Crystal & Case & Method & Remark & Result \\
\hline
amorphous InGaZnO$_4$ quenched at 3 K/ps & O atom (bonded to 1 In, 1 Ga and 2 Zn; to 1 Ga and 2 Zn without the defect; 3.00 Å from the defect) at an O vacancy (charge 0; the missing O was bonded to 2 Ga and 2 Zn; nearest metals Ga at 1.5 Å, Zn at 1.8 Å, Zn at 1.9 Å, Ga at 2.4 Å and Zn at 3.5 Å) & LAK on r2SCAN geometries & such values missed their lab check; a learned potential made the glass & nuclear quadrupole coupling constant C_Q of ¹⁷O 3.07 MHz \\
amorphous SiO$_2$ surface model (OH coverage = 4.1 nm⁻²) & band of the Hf-N stretch of N bonded to two C and Hf (mixed with the skeletal bend at N bonded to two C and Hf; the lower in wavenumber of 2 such; 2 modes per cell) at the reacting site before the step O-H* + O-Hf(NEtMe)3* → (O)2Hf(NEtMe)2* + HNEtMe (earlier: Hf(NEtMe)4 binds at O-H and loses NEtMe as HNEtMe), simulation cell of 1.5 nm² & rev-vdW-DF2 & one small patch, and a learned potential made the glass & average length of the stretching bonds 2.054 angstrom \\